First-principles data

Crystal  Case  Method  Remark  Result
S on Ga's site in free-standing monolayer GaS  -  r2SCAN+rVV10  a further charge may be stable  stable charge state at midgap Fermi level -1 e
α-aluminum oxide  Sb incorporated on the Al sublattice, net magnetization 1 μB (q = -1), 0 μB (q = -2)  DD-r2SCAN  -  mass-weighted atomic displacement between the relaxed -1 and -2 charge states 2.65 amu^½ Å; peak atomic displacement for the -1/-2 charge-state pair 0.31 Å
pristine surface of amorphous InGaZnO4  surface O atom (bonded to Zn and 2 Ga; 0.9 Å below the surface's top heavy atom)  r2SCAN+rVV10  one small patch, and a learned potential made the glass  bond length d(O-Zn) 1.82 Å; minimum O–Ga bond length 1.86 Å; max. O-Ga bond distance 1.89 Å
neutral Xe atom interacting with a neutral Bi atom in vacuum  lowest-energy electronic solution found, vs. two non-interacting atoms  scalar-relativistic Hartree-Fock  not checked against measurements  interatomic potential at 0.4 Å 9453.0 eV; interatomic potential at 0.45 Å 6672.4 eV; interatomic potential at 0.5 Å 4874.9 eV; interatomic potential at 0.6 Å 2750.6 eV; interatomic potential at 0.7 Å 1618.6 eV; interatomic potential at 0.8 Å 1006.6 eV